Q: What does PET-OMat-S (machine-learned potential) give for Ni3Pt3Ti2 [Pmmm]?
A: The ΔEf is -0.71 eV atom⁻¹.

Task: estimate the SevenNet-l3i5 (machine-learned potential) result for ScSeTe [P-1].
Answer: bulk modulus B0 34 GPa

Q: What does PBEsol give for Ca6Fe2O [Fm-3m] (remark: without LO-TO splitting)?
A: The maximum zone-center phonon frequency (no LO-TO splitting) is 311 cm^-1.

Task: estimate the HSE06+D3 result for carbon dioxide (CO2) [Pbcn] (at 8 GPa).
Answer: theoretical VBM–CBM gap 8.77 eV

Q: What does AM05 give for ZrTiGeSi3 [C2] (+3.6% uniaxial strain along [001])?
A: The mean density of states in a window of roughly ±0.2 eV centred on EF is 0.380 states/eV per atom.

Task: estimate the HSE06 result for corundum-type Ta2Mg4O9.
Answer: theoretical minimum direct band gap 5.969 eV

Task: estimate the r2SCAN+rVV10 result for CoMnV6 [Cmmm] (Cmmm order).
Answer: theoretical VBM–CBM gap 0.00 eV

Q: What does r2SCAN give for Pb2STe [C2/m]?
A: The GH is 25.85 GPa, the aggregate Young's modulus Y (VRH) is 65.63 GPa, the total-energy difference E − E_P4/mmm is -50.74 meV/atom, the polycrystalline Poisson's ratio ν (Hill average) is 0.269 and the longitudinal sound velocity vl (polycrystalline) is 3.239 km/s.

Task: estimate the OFR2 result for C14H14NiO16 [P-1].
Answer: max. atomic spin moment ms 1.634 μB

Task: estimate the r2SCAN result for InFeRuNb [F-43m].
Answer: D_calc 10.01 g/cm^3, mean NN distance 2.698 Å, cell parameter a 6.231 Å and average nearest-neighbor distance at the 8-coordinate Nb site 2.698 Å

Q: What does PBEsol give for AgIn2Sb [Amm2]?
A: The cell volume per atom is 27.3 A^3/atom.

Q: What does HSE06 give for Sn2CdZnCu4S8 [C2] (-2% biaxial strain in the (001) plane)?
A: The cell parameter a is 7.616 Å, the length of lattice vector b is 10.82 Å, the c is 7.914 Å, the D_calc is 4.715 g/cm^3, the mean NN distance is 2.334 Å and the minimum first-shell distance around Sn is 2.392 Å.